ωB97X-D3(BJ) gives gaseous ZrEtCl3⁺ (doublet, cation of: trichloro(ethyl)zirconium) a Hirshfeld charge on the Zr atom of 0.74 e, a Hirshfeld charge on the ethyl ligand of 0.45 e, a Hirshfeld charge on each Cl atom of -0.06 e, a Hirshfeld spin population on the Zr atom of 0.18, a Hirshfeld spin population on the ethyl ligand of 0.79 and a Hirshfeld spin population on each Cl atom of 0.01.

r2SCAN+rVV10 gives the reaction [C4H9S]* + HfI4 → I* + [C4H9S]HfI3 at a full inhibitor layer of butanethiol (bound by BuSH → C4H9S* + ½ H2; 6.1 per nm²) on Cu (111), bare (lateral cell area: 1.48 nm²) (remark: not checked against measurements; a surface atom is drawn up, over an unknown barrier) a reaction energy (from the separated reactants to the adsorbed products) of 1.45 eV and a reaction energy (from the separated reactants to the separated products) of 2.14 eV.

r2SCAN gives an extra H atom in amorphous W2N (in one cell, at the highest saddle of the easiest endless path, with nearby atoms W 1.77, W 1.83, W 1.86 Å away, without zero-point energy) (remark: not checked against measurements; for H in metallic glasses such barriers are mostly above the measured ones; a learned potential made the glass) an activation energy of permeation (per atom, from H2 gas) of 1.06 eV.

r2SCAN+rVV10 gives the reaction [C5H9O2]* + MoO2Cl2 → Cl* + [C5H9O2]MoO2Cl at a full inhibitor layer of pivalic acid (bound by tBuCOOH + NH2* → C5H9O2* + NH3; 3.4 per nm²) on amorphous Si3N4 with 4.3×10¹⁴ cm⁻² NH2 and 4.3×10¹⁴ cm⁻² NH (lateral cell area: 1.16 nm²) (remark: not checked against measurements; its edge-sharing tetrahedra may be unusually reactive; one patch of a glass that a learned potential made; the slab has a lower form) a reaction energy (from the separated reactants to the separated products) of 0.29 eV.